{"formula": "a-In–Ga–Zn–O with cation ratio In:Ga:Zn = 3:1:2", "case": "O atom (of those within 4 Å) whose 1s level changes most at an O vacancy (charge 0)", "xc": "r2SCAN with a full core hole", "remark": "such values missed their lab check; a learned potential made the glass; some sites may ionize in a larger cell; some sites include a lasting rearrangement of the glass", "mean O K-edge XAS centroid shift over 14 sites, relative to the same atom in the defect-free structure [eV]": -0.08, "shift in the centre of gravity of the O K-edge absorption with respect to the same atom in the absence of the defect, minimum across 14 sites [eV]": -0.43, "shift in the center of gravity of the O K-edge absorption spectrum relative to the same atom in the defect-free structure, highest value among 14 sites [eV]": 0.33, "O K-edge XAS centroid shift std. dev. (1σ, 14 sites) [eV]": 0.23}
{"formula": "InGaZnO4 quenched into the amorphous state at 3 K ps⁻¹", "case": "hydroxyl's O at interstitial H (charge +1)", "xc": "LAK with a full core hole on r2SCAN geometries", "remark": "such values missed their lab check; a learned potential made the glass; most sites include a lasting rearrangement of the glass", "mean O K-edge XAS centroid shift over 15 sites, relative to the same atom in the defect-free structure [eV]": 0.96, "shift in the centre of gravity of the O K-edge absorption with respect to the same atom in the absence of the defect, minimum across 15 sites [eV]": 0.58, "shift in the center of gravity of the O K-edge absorption spectrum relative to the same atom in the defect-free structure, highest value among 15 sites [eV]": 1.34, "O K-edge XAS centroid shift std. dev. (1σ, 15 sites) [eV]": 0.23}
{"formula": "amorphous indium-gallium oxide (3:1 In:Ga)", "case": "hydroxyl's O at interstitial H (charge +1)", "xc": "LAK with a full core hole on r2SCAN geometries", "remark": "such values missed their lab check; a learned potential made the glass; some sites aren't minima in HSE06; some sites include a lasting rearrangement of the glass", "mean O K-edge XAS centroid shift over 16 sites, relative to the same atom in the defect-free structure [eV]": 1.00, "shift in the centre of gravity of the O K-edge absorption with respect to the same atom in the absence of the defect, minimum across 16 sites [eV]": 0.69, "shift in the center of gravity of the O K-edge absorption spectrum relative to the same atom in the defect-free structure, highest value among 16 sites [eV]": 1.51, "O K-edge XAS centroid shift std. dev. (1σ, 16 sites) [eV]": 0.23, "shift of the intensity-weighted mean energy of the oxygen K-edge absorption from the same atom's defect-free value, averaged across the 4 sites where the absorber is bound to 2 In and 1 Ga [eV]": 0.96, "shift of the centroid of the O K-edge absorption (relative to the same atom without the defect, mean over the 9 sites where it's bonded to 3 In) [eV]": 1.03}
{"formula": "amorphous In-Ga-Zn oxide (In:Ga:Zn = 1:2:1)", "case": "hydroxyl's O at interstitial H (charge +1)", "xc": "LAK with a full core hole on r2SCAN geometries", "remark": "such values missed their lab check; a learned potential made the glass; some sites include a lasting rearrangement of the glass", "mean O K-edge XAS centroid shift over 15 sites, relative to the same atom in the defect-free structure [eV]": 0.85, "shift in the centre of gravity of the O K-edge absorption with respect to the same atom in the absence of the defect, minimum across 15 sites [eV]": 0.36, "shift in the center of gravity of the O K-edge absorption spectrum relative to the same atom in the defect-free structure, highest value among 15 sites [eV]": 1.62, "O K-edge XAS centroid shift std. dev. (1σ, 15 sites) [eV]": 0.29}
{"formula": "Ga2O3 (amorphous)", "case": "O atom (of those within 4 Å) whose 1s level changes most at an O vacancy (charge +2)", "xc": "r2SCAN with half a core hole", "remark": "such values missed their lab check; a learned potential made the glass; some sites aren't minima in HSE06; some sites include a lasting rearrangement of the glass", "mean O K-edge XAS centroid shift over 16 sites, relative to the same atom in the defect-free structure [eV]": -0.13, "shift in the centre of gravity of the O K-edge absorption with respect to the same atom in the absence of the defect, minimum across 16 sites [eV]": -0.50, "shift in the center of gravity of the O K-edge absorption spectrum relative to the same atom in the defect-free structure, highest value among 16 sites [eV]": 0.65, "O K-edge XAS centroid shift std. dev. (1σ, 16 sites) [eV]": 0.33}
{"formula": "a-In–Ga–Zn–O with cation ratio In:Ga:Zn = 2:1:2", "case": "hydroxyl's O at interstitial H (charge +1)", "xc": "r2SCAN with half a core hole", "remark": "such values missed their lab check; a learned potential made the glass; some sites aren't minima in HSE06; some sites include a lasting rearrangement of the glass", "mean O K-edge XAS centroid shift over 14 sites, relative to the same atom in the defect-free structure [eV]": 1.43, "shift in the centre of gravity of the O K-edge absorption with respect to the same atom in the absence of the defect, minimum across 14 sites [eV]": 0.99, "shift in the center of gravity of the O K-edge absorption spectrum relative to the same atom in the defect-free structure, highest value among 14 sites [eV]": 1.85, "O K-edge XAS centroid shift std. dev. (1σ, 14 sites) [eV]": 0.22, "shift of the intensity-weighted mean energy of the oxygen K-edge absorption from the same atom's defect-free value, averaged across the 3 sites where the absorber is bound to 2 In and 1 Zn [eV]": 1.69, "shift of the intensity-weighted mean energy of the oxygen K-edge absorption from the same atom's defect-free value, averaged across the 3 sites where the absorber is bound to 1 In and 1 Zn [eV]": 1.27}
{"formula": "amorphous In-Ga oxide (In:Ga = 1:1)", "case": "hydroxyl's O at interstitial H (charge +1)", "xc": "r2SCAN with half a core hole", "remark": "such values missed their lab check; a learned potential made the glass; some sites include a lasting rearrangement of the glass", "mean O K-edge XAS centroid shift over 16 sites, relative to the same atom in the defect-free structure [eV]": 1.52, "shift in the centre of gravity of the O K-edge absorption with respect to the same atom in the absence of the defect, minimum across 16 sites [eV]": 1.15, "shift in the center of gravity of the O K-edge absorption spectrum relative to the same atom in the defect-free structure, highest value among 16 sites [eV]": 1.90, "O K-edge XAS centroid shift std. dev. (1σ, 16 sites) [eV]": 0.24, "shift of the centroid of the O K-edge absorption (relative to the same atom without the defect, mean over the 3 sites where it's bonded to 2 In) [eV]": 1.53, "shift of the intensity-weighted mean energy of the oxygen K-edge absorption from the same atom's defect-free value, averaged across the 5 sites where the absorber is bound to 2 In and 1 Ga [eV]": 1.54}
{"formula": "a-In–Ga–Zn–O with cation ratio In:Ga:Zn = 2:1:1", "case": "O atom (of those within 4 Å) whose 1s level changes most at an O vacancy (charge +2)", "xc": "LAK with a full core hole on r2SCAN geometries", "remark": "such values missed their lab check; a learned potential made the glass; some sites aren't minima in HSE06; some sites include a lasting rearrangement of the glass", "mean O K-edge XAS centroid shift over 16 sites, relative to the same atom in the defect-free structure [eV]": -0.05, "shift in the centre of gravity of the O K-edge absorption with respect to the same atom in the absence of the defect, minimum across 16 sites [eV]": -0.42, "shift in the center of gravity of the O K-edge absorption spectrum relative to the same atom in the defect-free structure, highest value among 16 sites [eV]": 0.56, "O K-edge XAS centroid shift std. dev. (1σ, 16 sites) [eV]": 0.27}
{"formula": "a-In–Ga–Zn–O with cation ratio In:Ga:Zn = 4:2:3", "case": "O atom (of those within 4 Å) whose 1s level changes most at an O vacancy (charge 0)", "xc": "r2SCAN with a full core hole", "remark": "such values missed their lab check; a learned potential made the glass; some sites may ionize in a larger cell; some sites include a lasting rearrangement of the glass", "mean O K-edge XAS centroid shift over 15 sites, relative to the same atom in the defect-free structure [eV]": -0.01, "shift in the centre of gravity of the O K-edge absorption with respect to the same atom in the absence of the defect, minimum across 15 sites [eV]": -0.21, "shift in the center of gravity of the O K-edge absorption spectrum relative to the same atom in the defect-free structure, highest value among 15 sites [eV]": 0.42, "O K-edge XAS centroid shift std. dev. (1σ, 15 sites) [eV]": 0.19}
{"formula": "a-In–Ga–Zn–O with cation ratio In:Ga:Zn = 5:1:3", "case": "O atom (of those within 4 Å) whose 1s level changes most at an O vacancy (charge +2)", "xc": "r2SCAN with a full core hole", "remark": "such values missed their lab check; a learned potential made the glass; some sites aren't minima in HSE06; some sites include a lasting rearrangement of the glass", "mean O K-edge XAS centroid shift over 16 sites, relative to the same atom in the defect-free structure [eV]": 0.04, "shift in the centre of gravity of the O K-edge absorption with respect to the same atom in the absence of the defect, minimum across 16 sites [eV]": -0.38, "shift in the center of gravity of the O K-edge absorption spectrum relative to the same atom in the defect-free structure, highest value among 16 sites [eV]": 0.60, "O K-edge XAS centroid shift std. dev. (1σ, 16 sites) [eV]": 0.27, "shift of the intensity-weighted mean energy of the oxygen K-edge absorption from the same atom's defect-free value, averaged across the 3 sites where the absorber is bound to 2 In and 2 Zn [eV]": 0.17, "shift of the intensity-weighted mean energy of the oxygen K-edge absorption from the same atom's defect-free value, averaged across the 4 sites where the absorber is bound to 3 In and 1 Zn [eV]": -0.13}